Calculated properties

| Formula | Symmetry | Case | Functional | Remark | out-of-plane strain ε⊥ for the (11-20) orientation [%] |
|---|---|---|---|---|---|
| MgSnN₂ (magnesium tin nitride) | P3m1 | (11-20) biaxial strain, ε = -1.6% | DFT (PBE) | - | 1.245 |
| LiZnC12 | P6/mmm | +0.8% biaxial strain in the (11-20) plane | DFT (PBE) | - | -0.145 |
| Ti₃Sr₂BaO₉ | P-3m1 | (11-20) biaxial strain, ε = +2% | DFT (PBEsol) | - | -1.195 |
| hcp copper | - | (11-20) biaxial strain, ε = -1.2% | DFT (PBEsol) | - | 1.235 |
| MgNi3O4 | R-3m | -1.2% biaxial strain in the (11-20) plane | DFT (PBEsol) | - | 1.100 |
| MoW₂HfN₄ | P-3m1 | (11-20) biaxial strain, ε = +1.2% | DFT (r2SCAN) | - | -0.850 |
| SrGeMoO6 | P312 | -0.75% biaxial strain in the (11-20) plane | DFT (PBE) | - | 0.653 |
| GaInO₃ | R3c | (11-20) biaxial strain, ε = +1.5% | DFT (PBE) | - | -1.167 |
| AlGaO₃ | R3m | (11-20) biaxial strain, ε = -0.8% | DFT (PBEsol) | - | 0.723 |
| BaSb₂O₆ (barium antimonate) | P-31m | (11-20) biaxial strain, ε = -1.2% | DFT (PBEsol) | - | 0.959 |
| CoTiGe | P-62m | (11-20) biaxial strain, ε = +1.2% | DFT (PBE) | doubtful | -1.099 |
| Mo2GaC MAX phase | P63/mmc | -2.4% biaxial strain in the (11-20) plane | DFT (r2SCAN) | - | 2.494 |